Computed values

Calculations on a Sn antisite on the S site in HfSnS3 (Pnma) (4c position, (x, y, z) = (0.17, 0.25, 0.49), growth chemical potentials minimizing the defect's E_form) with r2SCAN+rVV10 with HSE06 band edges (remark: further charges may be stable) yield a formation energy in the -2 charge state with the Fermi level at the valence band maximum of 5.15 eV.
Calculations on substitutional I on the Te site in KLaTe2 (R-3m) (in the growth environment that most promotes this defect) with r2SCAN+rVV10 with HSE06 band edges yield a formation energy in the +1 charge state with the Fermi level at the valence band maximum of -1.28 eV and a formation energy in the 0 charge state with the Fermi level at the valence band maximum of 0.86 eV.